Simulation summary

gas-phase reaction Sr(MeCp)2 → Sr(MeCp) + MeCp by a collision-limit estimate on PBE0-D3(BJ) (remark: not checked against measurements) → common logarithm of an upper bound on the high-pressure-limit rate constant in s⁻¹ at 200 °C -18.6, common logarithm of an upper bound on the high-pressure-limit rate constant in s⁻¹ at 300 °C -11.9, common logarithm of an upper bound on the high-pressure-limit rate constant in s⁻¹ at 400 °C -7.1
gas-phase reaction GeMe3(NHiPr) → GeMe3 + NHiPr by a collision-limit estimate on ωB97M(2)//PBE0-D3(BJ) (remark: not checked against measurements) → common logarithm of an upper bound on the high-pressure-limit rate constant in s⁻¹ at 200 °C -19.2, common logarithm of an upper bound on the high-pressure-limit rate constant in s⁻¹ at 300 °C -12.4, common logarithm of an upper bound on the high-pressure-limit rate constant in s⁻¹ at 400 °C -7.6
gas-phase reaction In(SiMe3)Cl2 → InCl2 + SiMe3 by a collision-limit estimate on ωB97M-V//PBE0-D3(BJ) (remark: not checked against measurements) → common logarithm of an upper bound on the high-pressure-limit rate constant in s⁻¹ at 200 °C -12.9, common logarithm of an upper bound on the high-pressure-limit rate constant in s⁻¹ at 300 °C -7.5, common logarithm of an upper bound on the high-pressure-limit rate constant in s⁻¹ at 400 °C -3.7
gas-phase reaction P(NMe2) → P + NMe2 by a collision-limit estimate on CCSD(T)//PBE0-D3(BJ) (remark: not checked against measurements) → common logarithm of an upper bound on the high-pressure-limit rate constant in s⁻¹ at 200 °C -12.8, common logarithm of an upper bound on the high-pressure-limit rate constant in s⁻¹ at 300 °C -7.5, common logarithm of an upper bound on the high-pressure-limit rate constant in s⁻¹ at 400 °C -3.9
gas-phase reaction Cu(hfac)(vtms) → Cu(hfac) + SiMe3(vinyl), hfac: hexafluoroacetylacetonato, vtms: vinyltrimethylsilane by a collision-limit estimate on CCSD(T)//PBE0-D3(BJ) (remark: not checked against measurements) → common logarithm of an upper bound on the high-pressure-limit rate constant in s⁻¹ at 200 °C -1.2, common logarithm of an upper bound on the high-pressure-limit rate constant in s⁻¹ at 300 °C 2.5, common logarithm of an upper bound on the high-pressure-limit rate constant in s⁻¹ at 400 °C 5.0
the gas-phase reaction Ga(iBu)3 → Ga(iBu)2 + iBu by a collision-limit estimate on r²SCAN-D4//PBE0-D3(BJ) (remark: not checked against measurements) → common logarithm of an upper bound on the high-pressure-limit rate constant in s⁻¹ at 200 °C -9.0, common logarithm of an upper bound on the high-pressure-limit rate constant in s⁻¹ at 300 °C -3.6, common logarithm of an upper bound on the high-pressure-limit rate constant in s⁻¹ at 400 °C 0.2
gas-phase reaction SiH2(NMe2)2 → SiH2(NMe2) + NMe2 by a collision-limit estimate on ωB97M(2)//PBE0-D3(BJ) (remark: not checked against measurements) → common logarithm of an upper bound on the high-pressure-limit rate constant in s⁻¹ at 200 °C -23.4, common logarithm of an upper bound on the high-pressure-limit rate constant in s⁻¹ at 300 °C -15.8, common logarithm of an upper bound on the high-pressure-limit rate constant in s⁻¹ at 400 °C -10.4
gas-phase reaction HfCp2Me2 → HfCp2Me + Me by a collision-limit estimate on r²SCAN-D4//PBE0-D3(BJ) (remark: not checked against measurements) → common logarithm of an upper bound on the high-pressure-limit rate constant in s⁻¹ at 200 °C -9.7, common logarithm of an upper bound on the high-pressure-limit rate constant in s⁻¹ at 300 °C -4.8, common logarithm of an upper bound on the high-pressure-limit rate constant in s⁻¹ at 400 °C -1.3
the gas-phase reaction ZnCl(OH) → ZnCl + OH by a collision-limit estimate on r²SCAN-D4//PBE0-D3(BJ) (remark: not checked against measurements) → common logarithm of an upper bound on the high-pressure-limit rate constant in s⁻¹ at 200 °C -26.1, common logarithm of an upper bound on the high-pressure-limit rate constant in s⁻¹ at 300 °C -18.6, common logarithm of an upper bound on the high-pressure-limit rate constant in s⁻¹ at 400 °C -13.3
gas-phase reaction InH2(OMe) → InH2 + OMe by a collision-limit estimate on PBE0-D3(BJ) (remark: not checked against measurements) → common logarithm of an upper bound on the high-pressure-limit rate constant in s⁻¹ at 200 °C -16.0, common logarithm of an upper bound on the high-pressure-limit rate constant in s⁻¹ at 300 °C -10.1, common logarithm of an upper bound on the high-pressure-limit rate constant in s⁻¹ at 400 °C -6.0
gas-phase reaction AlEt2Cl → AlEtCl + Et by a collision-limit estimate on CCSD(T)//PBE0-D3(BJ) (remark: not checked against measurements) → common logarithm of an upper bound on the high-pressure-limit rate constant in s⁻¹ at 200 °C -15.1, common logarithm of an upper bound on the high-pressure-limit rate constant in s⁻¹ at 300 °C -8.9, common logarithm of an upper bound on the high-pressure-limit rate constant in s⁻¹ at 400 °C -4.6
gas-phase reaction Cu(OEt) → Cu + OEt by a collision-limit estimate on ωB97M(2)//PBE0-D3(BJ) (remark: not checked against measurements) → common logarithm of an upper bound on the high-pressure-limit rate constant in s⁻¹ at 200 °C -12.0, common logarithm of an upper bound on the high-pressure-limit rate constant in s⁻¹ at 300 °C -7.0, common logarithm of an upper bound on the high-pressure-limit rate constant in s⁻¹ at 400 °C -3.5
the gas-phase reaction SbCl → Sb + Cl by a collision-limit estimate on PBE0-D3(BJ) (remark: not checked against measurements) → common logarithm of an upper bound on the high-pressure-limit rate constant in s⁻¹ at 200 °C -19.5, common logarithm of an upper bound on the high-pressure-limit rate constant in s⁻¹ at 300 °C -13.5, common logarithm of an upper bound on the high-pressure-limit rate constant in s⁻¹ at 400 °C -9.4
gas-phase reaction PtI → Pt + I by a collision-limit estimate on ωB97M-V//PBE0-D3(BJ) (remark: not checked against measurements; spin-orbit coupling is treated only roughly; a ground state's spin is unsure; the program warned about an electronic state) → common logarithm of an upper bound on the high-pressure-limit rate constant in s⁻¹ at 200 °C -8.8, common logarithm of an upper bound on the high-pressure-limit rate constant in s⁻¹ at 300 °C -4.7, common logarithm of an upper bound on the high-pressure-limit rate constant in s⁻¹ at 400 °C -1.8
the gas-phase reaction RuCpMe(CO)2 → RuCp(CO)2 + Me by a collision-limit estimate on r²SCAN-D4//PBE0-D3(BJ) (remark: not checked against measurements) → common logarithm of an upper bound on the high-pressure-limit rate constant in s⁻¹ at 200 °C -5.2, common logarithm of an upper bound on the high-pressure-limit rate constant in s⁻¹ at 300 °C -1.0, common logarithm of an upper bound on the high-pressure-limit rate constant in s⁻¹ at 400 °C 1.9
gas-phase reaction TeCl(OSiMe3) → TeCl + OSiMe3 by a collision-limit estimate on r²SCAN-D4//PBE0-D3(BJ) (remark: not checked against measurements; spin-orbit coupling is treated only roughly) → common logarithm of an upper bound on the high-pressure-limit rate constant in s⁻¹ at 200 °C -10.5, common logarithm of an upper bound on the high-pressure-limit rate constant in s⁻¹ at 300 °C -5.4, common logarithm of an upper bound on the high-pressure-limit rate constant in s⁻¹ at 400 °C -1.9
gas-phase reaction GeH3F → GeH2F + H by a collision-limit estimate on CCSD(T)//PBE0-D3(BJ) (remark: not checked against measurements) → common logarithm of an upper bound on the high-pressure-limit rate constant in s⁻¹ at 200 °C -22.4, common logarithm of an upper bound on the high-pressure-limit rate constant in s⁻¹ at 300 °C -15.5, common logarithm of an upper bound on the high-pressure-limit rate constant in s⁻¹ at 400 °C -10.6
gas-phase reaction SiMe3(NH2) → SiMe2(NH2) + Me by a collision-limit estimate on CCSD(T)//PBE0-D3(BJ) (remark: not checked against measurements) → common logarithm of an upper bound on the high-pressure-limit rate constant in s⁻¹ at 200 °C -23.5, common logarithm of an upper bound on the high-pressure-limit rate constant in s⁻¹ at 300 °C -16.2, common logarithm of an upper bound on the high-pressure-limit rate constant in s⁻¹ at 400 °C -11.1
gas-phase reaction YCl3(PH3) → YCl3 + PH3 by a collision-limit estimate on r²SCAN-D4//PBE0-D3(BJ) (remark: not checked against measurements) → common logarithm of an upper bound on the high-pressure-limit rate constant in s⁻¹ at 200 °C 7.8, common logarithm of an upper bound on the high-pressure-limit rate constant in s⁻¹ at 300 °C 9.3, common logarithm of an upper bound on the high-pressure-limit rate constant in s⁻¹ at 400 °C 10.4
gas-phase reaction PMe2(CF3) → PMe2 + CF3 by a collision-limit estimate on CCSD(T)//PBE0-D3(BJ) (remark: not checked against measurements) → common logarithm of an upper bound on the high-pressure-limit rate constant in s⁻¹ at 200 °C -15.6, common logarithm of an upper bound on the high-pressure-limit rate constant in s⁻¹ at 300 °C -9.5, common logarithm of an upper bound on the high-pressure-limit rate constant in s⁻¹ at 400 °C -5.3
gas-phase reaction P(CF3)3 → P(CF3)2 + CF3 by a collision-limit estimate on ωB97M-V//PBE0-D3(BJ) (remark: not checked against measurements) → common logarithm of an upper bound on the high-pressure-limit rate constant in s⁻¹ at 200 °C -12.5, common logarithm of an upper bound on the high-pressure-limit rate constant in s⁻¹ at 300 °C -6.8, common logarithm of an upper bound on the high-pressure-limit rate constant in s⁻¹ at 400 °C -2.8
the gas-phase reaction Ni(PF3)4 → Ni(PF3)3 + PF3 by a collision-limit estimate on CCSD(T)//PBE0-D3(BJ) (remark: not checked against measurements) → common logarithm of an upper bound on the high-pressure-limit rate constant in s⁻¹ at 200 °C 3.8, common logarithm of an upper bound on the high-pressure-limit rate constant in s⁻¹ at 300 °C 6.9, common logarithm of an upper bound on the high-pressure-limit rate constant in s⁻¹ at 400 °C 9.1
gas-phase reaction BCl2(acac) → BCl2 + acac, acac: acetylacetonato by a collision-limit estimate on ωB97M-V//PBE0-D3(BJ) (remark: not checked against measurements) → common logarithm of an upper bound on the high-pressure-limit rate constant in s⁻¹ at 200 °C -41.5, common logarithm of an upper bound on the high-pressure-limit rate constant in s⁻¹ at 300 °C -30.6, common logarithm of an upper bound on the high-pressure-limit rate constant in s⁻¹ at 400 °C -22.9
the gas-phase reaction GaH2(NMe2) → GaH(NMe2) + H by a collision-limit estimate on CCSD(T)//PBE0-D3(BJ) (remark: not checked against measurements) → common logarithm of an upper bound on the high-pressure-limit rate constant in s⁻¹ at 200 °C -21.3, common logarithm of an upper bound on the high-pressure-limit rate constant in s⁻¹ at 300 °C -14.6, common logarithm of an upper bound on the high-pressure-limit rate constant in s⁻¹ at 400 °C -9.9